Bi2O2S3Sr2 [C2/m, no. 12], Sr-on-Bi antisite defect (Sr_{Bi}) by HSE06 -> acceptor level (-/0) above Ev 0.00 eV, acceptor level (-/0) below Ec 2.08 eV